reaction ScCpCl* → Sc(Cp)* + Cl* on Al/Sc-terminated Al3Sc(111)
functional: RPBE//rev-vdW-DF2
remark: the saddle has no imaginary mode on a rigid slab
activation barrier from the adsorbed reactant: 0.82 eV

loss of one H atom from adsorbed CH3CH2CH2 to the Mo(321) surface, leaving CH3CH2CH* and H*
functional: RPBE//rev-vdW-DF2
activation barrier from the adsorbed reactant: 0.87 eV

dissociation of adsorbed SiHF into adsorbed SiF and H on Mo/Si-terminated tetragonal MoSi2(110)
functional: RPBE//rev-vdW-DF2
activation barrier from the adsorbed reactant: 0.62 eV

reaction Al(N(CH3)2)(C2H5)2* → Al(N(CH3)2)(C2H5)* + C2H5* on Al-terminated Al3Ti(110)
functional: RPBE//rev-vdW-DF2
remark: the saddle is mainly another motion than the bond's breaking
activation barrier from the adsorbed reactant: 0.22 eV
energy of the transition state relative to the gas-phase reactant: -0.22 eV

Ni(PF3)3* → Ni(PF3)2* + PF3* on Al/Ni-terminated NiAl(110)
functional: optB88-vdW//rev-vdW-DF2
remark: the same calculation in rev-vdW-DF2 missed its lab check; an earlier saddle may be higher
activation barrier from the adsorbed reactant: 0.20 eV

Ru(CO)2* dissociation into Ru(CO)* and CO* on Ru(10-15)
functional: r2SCAN+rVV10//rev-vdW-DF2
remark: the same calculation in rev-vdW-DF2 missed its lab check
activation barrier from the adsorbed reactant: 0.03 eV

TiI4* → TiI3* + I* on Si-terminated C54-TiSi2(111) with 10.3 Cl/nm² preadsorbed, 1.36 nm² cell
functional: r2SCAN+rVV10//rev-vdW-DF2
remark: the same calculation in rev-vdW-DF2 missed its lab check on clean surfaces' barriers; the surface itself rearranges; the layer rearranges into a lower form than its reference; it may split as it lands; the layer has a lower arrangement that the search missed; counts from the reactant's rearranged layer; the top may be too high, as its layer is in a higher form than the reactant's; may include a further rebuilding of the surface
activation barrier from the adsorbed reactant: 1.48 eV

H-elimination step cyclo[CCH(O)CH2CH2CCHCH2CH2]* → cyclo[CCH(O)CH2CH2CCHCH2CH]* + H* on an Rh(211) slab
functional: r2SCAN+rVV10//rev-vdW-DF2
remark: the same calculation in rev-vdW-DF2 missed its lab check; the slab's lower magnetic state isn't used
activation barrier from the adsorbed reactant: 0.25 eV

splitting of chemisorbed AlH(CH3)2Br into adsorbed AlH(CH3)2 and a bromine adatom on Al-terminated Al3Ta(110)
functional: optB88-vdW//rev-vdW-DF2
remark: the same calculation in rev-vdW-DF2 missed its lab check; the barrier may be too low, as DFT didn't follow the whole path
activation barrier from the adsorbed reactant: 0.69 eV

dissociation AlH(Me-amd)* → AlH* + Me-amd* on the Cu(111) surface, Me-amd: N,N'-dimethylacetamidinate
functional: optB88-vdW//rev-vdW-DF2
remark: the same calculation in rev-vdW-DF2 missed its lab check; DFT didn't follow the whole path
activation barrier from the adsorbed reactant: 1.19 eV

the reaction NbH2(Cp)* → NbH(Cp)* + H* on Si-terminated NbSi2(10-12)
functional: optB88-vdW//rev-vdW-DF2
remark: the same calculation in rev-vdW-DF2 missed its lab check; the surface itself rearranges
activation barrier from the adsorbed reactant: 0.28 eV

the reaction cyclo[CH2CH2CH2CH2CH]* → cyclo[CH2CH2CH2CHCH]* + H* on Ir(211)
functional: optB88-vdW//rev-vdW-DF2
remark: the same calculation in rev-vdW-DF2 missed its lab check
activation barrier from the adsorbed reactant: 0.04 eV

splitting of chemisorbed (CH3)3CNH2 into adsorbed (CH3)3CNH and a hydrogen adatom on Si-terminated Mo5Si3(110)
functional: r2SCAN+rVV10//rev-vdW-DF2
remark: the same calculation in rev-vdW-DF2 missed its lab check
activation barrier from the adsorbed reactant: 0.79 eV
energy of the transition state relative to the gas-phase reactant: -0.33 eV

reaction Ti(N(CH3)2)(Cp)* → Ti(N(CH3)2)* + (Cp)* on N/Ti-terminated TiN(100)
functional: optB88-vdW//rev-vdW-DF2
remark: the same calculation in rev-vdW-DF2 missed its lab check
activation barrier from the adsorbed reactant: 2.54 eV

CH3NC(CH3)NCH2* → CH2NC(CH3)NCH2* + H* step on the Ni-terminated δ-Ni2Si(100) slab (axes b < a < c)
functional: rev-vdW-DF2
remark: this method missed its lab check
activation barrier from the adsorbed reactant: 1.09 eV
energy of the transition state relative to the gas-phase reactant: -1.68 eV

CHOH* → HCO* + H* on Co/Si-terminated CoSi(100)
functional: RPBE//rev-vdW-DF2
activation barrier from the adsorbed reactant: 0.42 eV

surface reaction HCHO* → HCO* + H* on the Si-terminated IrSi(011) surface (axes b < a < c)
functional: r2SCAN+rVV10//rev-vdW-DF2
remark: the same calculation in rev-vdW-DF2 missed its lab check
activation barrier from the adsorbed reactant: 0.73 eV
energy of the transition state relative to the gas-phase reactant: -1.44 eV

the reaction AlH3(N(CH3)3)* → AlH3* + N(CH3)3* on Al-terminated θ-CuAl2(001) precovered with 1.1 acac per nm², 1.83 nm² cell, acac: acetylacetonate
functional: rev-vdW-DF2
remark: this method missed its lab check on clean surfaces' barriers; only an estimate, as no saddle converged
activation barrier from the adsorbed reactant: 0.99 eV
energy of the transition state relative to the gas-phase reactant: -0.66 eV

reaction Si(CH3)(OC(CH3)(CHC(CH3)(O)))* → acac* + SiCH3* on Ni(111), acac: acetylacetonate
functional: r2SCAN+rVV10//rev-vdW-DF2
remark: the same calculation in rev-vdW-DF2 missed its lab check; the saddle has no imaginary mode on a rigid slab
activation barrier from the adsorbed reactant: 0.65 eV

Al(CH3)2ClI* decomposition to Al(CH3)ClI* + CH3* on an Al-terminated γ-TiAl(110) slab
functional: RPBE//rev-vdW-DF2
activation barrier from the adsorbed reactant: 1.25 eV

Ti(N(CH3)2)* → Ti* + N(CH3)2* over the Si/Ti-terminated Ti5Si3 (0001) surface
functional: optB88-vdW//rev-vdW-DF2
remark: the same calculation in rev-vdW-DF2 missed its lab check; the program warned about an electronic state
activation barrier from the adsorbed reactant: 0.60 eV

reaction Sc(CH3NC(CH3)NCH2)(Me-amd)2* → Sc(Me-amd)2* + CH3NC(CH3)NCH2* on Sc/Si-terminated ScSi(010) (axes c < a < b), Me-amd: N,N'-dimethylacetamidinate
functional: optB88-vdW//rev-vdW-DF2
remark: the same calculation in rev-vdW-DF2 missed its lab check; the program warned about an electronic state
activation barrier from the adsorbed reactant: 0.73 eV

the reaction CoH(tmeda)Cl* → Co(tmeda)Cl* + H* on Al/Co-terminated CoAl(110), tmeda: tetramethylethylenediamine
functional: optB88-vdW//rev-vdW-DF2
remark: the same calculation in rev-vdW-DF2 missed its lab check; the program warned about an electronic state
activation barrier from the adsorbed reactant: 0.27 eV